Calculated properties

GGA-PBEsol predicts that TiSiSe (P4/nmm) has a GH of 92.41 GPa, a VRH Young's modulus of 222.6 GPa, a C11 of 250.4 GPa, a C12 of 85.54 GPa, a C13 of 73.03 GPa and a C33 of 181.3 GPa.
PET-OMAD-S (machine-learned potential) gives rock-salt TaC (Fm-3m) a GH of 156.3 GPa, a VRH Young's modulus of 400.9 GPa, a C11 of 663.2 GPa, a C12 of 129.3 GPa, a C44 of 107.5 GPa and a frequency of the highest optical mode at Γ in the computed cell of 639.8 cm-1. In experiments on TaC (Fm-3m), the shear modulus is 221 GPa, the Young's modulus is 560 GPa, the C11 is 550 GPa (B1, single crystal, neutron data), the C12 is 150 GPa (B1, single crystal, neutron data) and the C44 is 153 GPa (B1, single crystal, ultrasonics).